MACE-MPA-0 (machine-learned potential) gives TlHBr2 (I4/mcm) a shear modulus (VRH average) of 6.07 GPa, a Hill-averaged Young's modulus of 16.09 GPa, an elastic modulus C11 of 24.47 GPa, an elastic modulus C12 of 17.72 GPa, an elastic modulus C13 of 10.48 GPa and an elastic modulus C33 of 17.57 GPa.

SevenNet-0 (machine-learned potential) predicts that Fe5Ga2Si (I4/mmm) has a shear modulus (VRH average) of 51.64 GPa, a Hill-averaged Young's modulus of 140.2 GPa, an elastic modulus C11 of 264.5 GPa, an elastic modulus C12 of 100.5 GPa, an elastic modulus C13 of 148.7 GPa and an elastic modulus C33 of 170.2 GPa.

r2SCAN meta-GGA predicts that Rb2Ge2PAs (P3m1) has a shear modulus (VRH average) of 23.82 GPa, a Hill-averaged Young's modulus of 58.72 GPa, an elastic modulus C11 of 71.96 GPa, an elastic modulus C12 of 23.39 GPa and an elastic modulus C13 of 18.61 GPa.

PET-MAD-S 1.6 (machine-learned potential) predicts that Al3B2Sb3As2 (R3m) has a shear modulus (VRH average) of 40.26 GPa, a Hill-averaged Young's modulus of 101.0 GPa, an elastic modulus C11 of 114.5 GPa, an elastic modulus C12 of 37.95 GPa, an elastic modulus C13 of 37.64 GPa and an elastic modulus C33 of 170.0 GPa.

r2SCAN meta-GGA predicts that HgInPSe (R3m) has a shear modulus (VRH average) of 23.40 GPa, a Hill-averaged Young's modulus of 61.95 GPa, an elastic modulus C11 of 92.23 GPa, an elastic modulus C12 of 38.93 GPa and an elastic modulus C13 of 38.60 GPa.

GFN1-xTB (tight binding) gives ZrSi3CGe3 (P3m1) a shear modulus (VRH average) of 28.93 GPa, a Hill-averaged Young's modulus of 78.19 GPa, an elastic modulus C11 of 144.6 GPa, an elastic modulus C12 of 69.43 GPa and an elastic modulus C13 of 47.47 GPa.

SevenNet-l3i5 (machine-learned potential) gives In3Ga2As2Sb3 (R3m) a shear modulus (VRH average) of 15.26 GPa, a Hill-averaged Young's modulus of 40.65 GPa, an elastic modulus C11 of 60.55 GPa, an elastic modulus C12 of 30.06 GPa, an elastic modulus C13 of 28.44 GPa and an elastic modulus C33 of 67.56 GPa.

DFT (PBEsol) gives Ba2NbIrO6 (Fm-3m) a shear modulus (VRH average) of 91.14 GPa, a Hill-averaged Young's modulus of 236.0 GPa, an elastic modulus C11 of 358.1 GPa, an elastic modulus C12 of 108.2 GPa and an elastic modulus C44 of 73.64 GPa.

PET-MAD-S 1.6 (machine-learned potential) gives Sc2InAgSe4 (P2/m) a shear modulus (VRH average) of 20.70 GPa, a Hill-averaged Young's modulus of 54.52 GPa, an isotropic Poisson ratio (VRH) of 0.317, a longitudinal acoustic velocity (polycrystalline average) of 3.743 km/s, a transverse elastic wave velocity in the polycrystal of 1.937 km/s and a ΘD (elastic) of 224.9 K.

PET-OMat-S (machine-learned potential) predicts that InSnAs (I4mm) has a shear modulus (VRH average) of 9.05 GPa, a Hill-averaged Young's modulus of 24.49 GPa, an elastic modulus C11 of 50.99 GPa, an elastic modulus C12 of 41.00 GPa, an elastic modulus C13 of 13.21 GPa and an elastic modulus C33 of 33.49 GPa.

PET-OMat-S (machine-learned potential) predicts that Nb8Cu (I4/mmm) has a shear modulus (VRH average) of 37.35 GPa, a Hill-averaged Young's modulus of 104.4 GPa, an elastic modulus C11 of 227.8 GPa, an elastic modulus C12 of 144.6 GPa, an elastic modulus C13 of 136.4 GPa and an elastic modulus C33 of 237.2 GPa.

PET-MAD-S 1.6 (machine-learned potential) predicts that MgGeTe2 (P4/mmm) has a shear modulus (VRH average) of 35.02 GPa, a Hill-averaged Young's modulus of 84.24 GPa, an elastic modulus C11 of 91.67 GPa, an elastic modulus C12 of 38.44 GPa, an elastic modulus C13 of 13.16 GPa and an elastic modulus C33 of 112.0 GPa.

MACE-MPA-0 (machine-learned potential) predicts that orthorhombic calcium zirconium trioxide has a shear modulus (VRH average) of 79.01 GPa, a Hill-averaged Young's modulus of 200.9 GPa, an isotropic Poisson ratio (VRH) of 0.272, a longitudinal acoustic velocity (polycrystalline average) of 7.519 km/s, a transverse elastic wave velocity in the polycrystal of 4.210 km/s and a ΘD (elastic) of 588.0 K. Experimentally, it has a Young's modulus of 180 GPa (ceramic).

SevenNet-l3i5 (machine-learned potential) gives MgLaNi2Ga2 (P-3m1) a shear modulus (VRH average) of 31.22 GPa, a Hill-averaged Young's modulus of 83.49 GPa, an elastic modulus C11 of 151.1 GPa, an elastic modulus C12 of 74.98 GPa, an elastic modulus C13 of 58.31 GPa and an elastic modulus C33 of 103.9 GPa.

DFT (PBEsol) gives Hg2MgSeTe2 (P3m1) a shear modulus (VRH average) of 13.12 GPa, a Hill-averaged Young's modulus of 35.63 GPa, an elastic modulus C11 of 65.88 GPa, an elastic modulus C12 of 35.43 GPa, an elastic modulus C13 of 27.62 GPa and an elastic modulus C33 of 63.09 GPa.

PET-OMat-S (machine-learned potential) gives La3Zn4Sn2 (C2/m) a shear modulus (VRH average) of 30.18 GPa, a Hill-averaged Young's modulus of 76.30 GPa, an isotropic Poisson ratio (VRH) of 0.264, a longitudinal acoustic velocity (polycrystalline average) of 3.772 km/s, a transverse elastic wave velocity in the polycrystal of 2.136 km/s and a ΘD (elastic) of 240.1 K.

EAM (force field) gives MgZrAg (P4/nmm) (remark: doubtful: it relaxed to a cell whose proportions differ from the given one's by over 8%) a shear modulus (VRH average) of 18.49 GPa, a Hill-averaged Young's modulus of 50.89 GPa, an elastic modulus C11 of 73.20 GPa, an elastic modulus C12 of 69.64 GPa, an elastic modulus C13 of 65.96 GPa and an elastic modulus C33 of 69.64 GPa.

PET-OMat-S (machine-learned potential) gives CrPt6Cu (Fm-3m) a shear modulus (VRH average) of 79.71 GPa, a Hill-averaged Young's modulus of 212.4 GPa, an elastic modulus C11 of 278.8 GPa, an elastic modulus C12 of 177.4 GPa, an elastic modulus C44 of 108.0 GPa and an isotropic Poisson ratio (VRH) of 0.332.

PET-OMAD-S (machine-learned potential) gives Cs2AgGeBr5Cl (I4mm) a shear modulus (VRH average) of 11.94 GPa, a Hill-averaged Young's modulus of 31.47 GPa, an elastic modulus C11 of 43.20 GPa, an elastic modulus C12 of 23.10 GPa, an elastic modulus C13 of 20.61 GPa and an elastic modulus C33 of 44.95 GPa.

PET-MAD-S 1.6+D3(BJ) (machine-learned potential) predicts that TiSn2S4Se2 (Cm) has a shear modulus (VRH average) of 20.21 GPa, a Hill-averaged Young's modulus of 50.78 GPa and an isotropic Poisson ratio (VRH) of 0.256.

r2SCAN meta-GGA gives PbVO3 (P21/m) a shear modulus (VRH average) of 35.89 GPa, a Hill-averaged Young's modulus of 87.69 GPa, a highest spin magnetic moment among all atomic sites of 0.794 μ_B, an isotropic Poisson ratio (VRH) of 0.222, a longitudinal acoustic velocity (polycrystalline average) of 3.827 km/s and a transverse elastic wave velocity in the polycrystal of 2.288 km/s.

PET-OMAD-S (machine-learned potential) predicts that MgTiCu4 (F-43m) has a shear modulus (VRH average) of 59.16 GPa, a Hill-averaged Young's modulus of 152.4 GPa, an elastic modulus C11 of 178.1 GPa, an elastic modulus C12 of 90.97 GPa, an elastic modulus C44 of 72.60 GPa and an isotropic Poisson ratio (VRH) of 0.288.

SevenNet-0 (machine-learned potential) gives Co5NiCu (I4mm) a shear modulus (VRH average) of 53.97 GPa, a Hill-averaged Young's modulus of 148.4 GPa, an elastic modulus C11 of 307.4 GPa, an elastic modulus C12 of 130.7 GPa, an elastic modulus C13 of 169.9 GPa and an elastic modulus C33 of 225.3 GPa.

PET-OMat-S (machine-learned potential) gives Na2MnF6 (P-31m) a shear modulus (VRH average) of 25.00 GPa, a Hill-averaged Young's modulus of 63.14 GPa, an isotropic Poisson ratio (VRH) of 0.263, a longitudinal acoustic velocity (polycrystalline average) of 5.066 km/s, a transverse elastic wave velocity in the polycrystal of 2.874 km/s and a ΘD (elastic) of 403.6 K.

MACE-MPA-0 (machine-learned potential) gives Ga4B3As7 (R3) a shear modulus (VRH average) of 39.42 GPa, a Hill-averaged Young's modulus of 100.9 GPa, an elastic modulus C11 of 133.1 GPa, an elastic modulus C12 of 48.97 GPa, an elastic modulus C13 of 43.99 GPa and an elastic modulus C33 of 148.8 GPa.

DFT (PBEsol) predicts that SrPO3 (I4/mmm) has a shear modulus (VRH average) of 57.00 GPa, a Hill-averaged Young's modulus of 154.3 GPa, a median energy of optical transitions of 6.908 eV and an isotropic Poisson ratio (VRH) of 0.354.

PET-OMat-S (machine-learned potential) gives FeNi7 (P-6m2) a shear modulus (VRH average) of 84.09 GPa, a Hill-averaged Young's modulus of 218.8 GPa, an elastic modulus C11 of 313.7 GPa, an elastic modulus C12 of 132.0 GPa, an elastic modulus C13 of 104.1 GPa and an elastic modulus C33 of 343.9 GPa.

r2SCAN meta-GGA gives calcium boride (Pm-3m) (on the lattice of BaB6) a shear modulus (VRH average) of 79.72 GPa, a Hill-averaged Young's modulus of 192.4 GPa, an elastic modulus C11 of 351.9 GPa, an elastic modulus C12 of -12.05 GPa and an elastic modulus C44 of 42.43 GPa. In experiments on unstrained CaB6 (CaB6 type, Pm-3m), the Young's modulus is 452 GPa.

SevenNet-l3i5 (machine-learned potential) gives MgCdZn4Te6 (P3m1) a shear modulus (VRH average) of 16.61 GPa, a Hill-averaged Young's modulus of 43.80 GPa, an elastic modulus C11 of 66.63 GPa, an elastic modulus C12 of 28.46 GPa, an elastic modulus C13 of 24.22 GPa and an elastic modulus C33 of 74.64 GPa.

rVV10 gives tetradymite-type Bi2Se2Te a shear modulus (VRH average) of 21.08 GPa, a Hill-averaged Young's modulus of 53.27 GPa, a relative energy E_rel (reference: Pm structure) of 9.28 meV/atom and an isotropic Poisson ratio (VRH) of 0.264.

PET-OMat-S (machine-learned potential) predicts that Ti2Mn2VNiAl2 (P-4m2) (remark: doubtful: it relaxed to a cell whose proportions differ from the given one's by over 8%) has a shear modulus (VRH average) of 62.34 GPa, a Hill-averaged Young's modulus of 159.3 GPa, an elastic modulus C11 of 202.1 GPa, an elastic modulus C12 of 69.42 GPa, an elastic modulus C13 of 101.8 GPa and an elastic modulus C33 of 134.8 GPa.

PET-OMat-S (machine-learned potential) gives ZnPbHg6Se8 (Pm) a shear modulus (VRH average) of 10.31 GPa, a Hill-averaged Young's modulus of 28.47 GPa, an isotropic Poisson ratio (VRH) of 0.381, a longitudinal acoustic velocity (polycrystalline average) of 2.751 km/s, a transverse elastic wave velocity in the polycrystal of 1.207 km/s and a ΘD (elastic) of 129.3 K.